cotunnite-type barium chlorobromide by hybrid DFT (HSE06) -> calculated electronic band gap 5.97 eV
monoclinic Fe₇RhH (Cm) by DFT (r2SCAN) -> calculated electronic band gap 0.00 eV
RaMg2As2 (P-3m1) by hybrid DFT (HSE06) -> calculated electronic band gap 1.70 eV
triclinic K₃MnFeS₄ (P1) by hybrid DFT (HSE06) -> calculated electronic band gap 2.64 eV
aluminium antimonide by HSE06 with spin-orbit coupling -> calculated electronic band gap 1.52 eV; vs lab value: band gap = 1.58 eV (zincblende, 300 K)
monoclinic Hf₂Br₆Cl (C2) by hybrid DFT (HSE06) -> calculated electronic band gap 1.64 eV
monoclinic BaAl₂TiO₆ (C2/m) by r2SCAN+rVV10 -> calculated electronic band gap 3.59 eV
B2 SmRh by DFT (r2SCAN) (remark: 4f levels left out) -> calculated electronic band gap 0.00 eV
cubic BaTl (Pm3̄m) by DFT (r2SCAN) -> calculated electronic band gap 0.16 eV
triclinic InReO₄F₂ (P1̄) by hybrid DFT (HSE06) -> calculated electronic band gap 4.92 eV
monoclinic PbAc₂MnO₆ (P2₁/c) by hybrid DFT (HSE06) -> calculated electronic band gap 1.95 eV
orthorhombic Tl₅Mo₆Te₈ (Amm2), non-spin-polarized by DFT (r2SCAN) -> calculated electronic band gap 0.00 eV